Computed values

formula & case & functional & result \\
\hline
the third transition state in the aqueous cleavage of the Si-C bond of SiF3-CH2F (a cluster model of a low-k film, as made or after a plasma) by acid hydrolysis with H3O⁺ & 3 further explicit waters, etchant at 1 mol/L, associative path; at this point: Si-O forms, Si-C breaks and H transfer & ωB97M-V/SMD//B3LYP-D4 & Wiberg bond index of the Si–C bond to the leaving group 0.39; IAO partial charge of the central Si 2.00 e; IAO atomic charge on the departing C atom -0.33 e \\
first transition state in the aqueous cleavage of the Si-C bond of Si(OH)2-CH2 in the ring Si(OH)2CH2(SiH2CH2) (a cluster model of SiC or SiCO) by F⁻ & 3 further explicit waters, etchant at 1 mol/L, associative path; at this point: Si-F forms & ωB97M-V/SMD//B3LYP-D4 & Wiberg bond index of the Si–C bond to the leaving group 0.74; IAO partial charge of the central Si 1.70 e; IAO atomic charge on the departing C atom -1.12 e; Wiberg bond order (WBO) of the forming silicon–fluorine bond 0.22 \\
the second transition state in the aqueous oxidation of the Si-C bond of SiF3-CH2SiH3 (a cluster model of SiC or SiCO) by H2O2 with F⁻ & 3 further explicit waters, etchant at 1 mol/L, its parts already together, multistep oxidation; at this point: Si-O forms and 2 H transfers & ωB97M-V/SMD//B3LYP-D4 & Wiberg bond index of the Si–C bond to the leaving group 0.67; IAO partial charge of the central Si 1.86 e; IAO atomic charge on the departing C atom -1.11 e; Wiberg bond order (WBO) of the forming silicon–oxygen bond 0.45 \\